DFT results

crystal, symmetry, system, method, remark, result
B-N bond breaking by HF(aq) in SiBN modeled as a B(OH)2-NHSiH3 cluster, -, "3 additional explicit H₂O, etchant at 1 mol L⁻¹, associative reaction path", ωB97M-V/C-PCM//B3LYP-D4, this method missed its lab check; the change with temperature is unreliable, "log10 of the Eyring rate per bond in s⁻¹ (80 °C, 1 mol/L of etchant) -0.4"
gas-phase reaction Pb(OEt)2 → PbH(OEt) + MeCHO, -, -, CCSD(T)//PBE0-D3(BJ), not checked against measurements; the saddle lies below the separated products, activation enthalpy at 298 K (one step) 109.8 kJ/mol
the reaction Ru(CO)3* → Ru(CO)2* + CO* on Ru(10-15), -, -, RPBE//rev-vdW-DF2, this method puts whole depositions too far uphill, reaction energy (each species adsorbed separately) -0.12 eV
hexagonal niobium(III) nitride (NbN), P-6m2, "copper impurity atoms dissolved, rich limits from the elemental reference phases or the onset of spontaneous vacancy formation, neglecting secondary compound phases", RPBE on r²SCAN geometries, the same calculation in r2SCAN missed its lab check, "equilibrium activation energy of diffusion by Nb vacancies, from its most stable site (Nb-rich) 4.83 eV; equilibrium activation energy of diffusion by N vacancies, from its most stable site (Nb-rich) 5.44 eV; equilibrium activation energy of diffusion by Nb vacancies, from its most stable site (N-rich) 2.92 eV; equilibrium activation energy of diffusion by N vacancies, from its most stable site (N-rich) 11.17 eV"